First-principles data

ordered Cd0.5Zn0.5Se0.5Te0.5 in #156, (11-20) slab, film thickness 4.3 Å
functional: revPBE
remark: doubtful: it includes the strain energy of another functional's geometry
surface energy: 0.08 J/m2